Simulation summary

Ti3InN (110) [Pm-3m] with a dysprosium dihydride (110) [Fm-3m] overlayer
functional: r²SCAN+rVV10
work of separation W_sep: 2.56 J m⁻²
shortest distance across the interface: 1.85 Å
junction contact potential: -1.38 eV

titanium nitride (001)–titanium monosilicide (001) interface
functional: r²SCAN+rVV10
work of separation W_sep: 2.13 J m⁻²
effective work of adhesion min(W_sep, 2γ_metal): 2.13 J m⁻²
contact angle (CA): 79 °
metal–substrate distance: 1.90 Å

SrAgP (10-12) [P6_3/mmc] with a tantalum diboride (10-11) [P6/mmm] overlayer
functional: r²SCAN+rVV10
remark: this method failed a lab check: work of separation
work of separation W_sep: 1.78 J m⁻²

strontium orthotitanate (110) [I4/mmm] with a Cu2MgSiSe4 (010) [Pmn2_1] overlayer
functional: r²SCAN+rVV10
work of separation W_sep: 0.60 J m⁻²
shortest distance across the interface: 1.97 Å
interfacial dipole: 0.74 eV